Computed values

crystal	symmetry	theory	maximum PM-phase persistent d-shell moment [μB]	instantaneous d-shell moment (maximum over sites) [μB]	ratio of the quasiparticle effective mass to the band mass
CoNi₂Cu₃Al₆	Pm	PBEsol+DMFT	0.246	1.331	1.232
NiAg3InBi	P3m1	PBEsol+DMFT	0.085	0.946	1.199